We ran r²SCAN on r²SCAN+rVV10 geometries on a surface Rh atom (bonded to 9 Rh, and to C of the adsorbate; 0.1 Å above the adsorbate-free surface's top heavy atom; one of 6 alike) beside reacted Mo(CO)6 (split into C4MoO4 (on Rh) and 2 × CO (on Rh)) on bare Rh(111) (coverage 1.01 per nm²) (remark: other products may be lower) and found that its Bader charge of Rh (ground state) is 0.06 e, its Bader charge of Rh (with the core hole, counting its charge) is -0.07 e and its range of the initial-state Rh 3d5/2 shifts over the like atoms (highest less lowest) is 0.14 eV.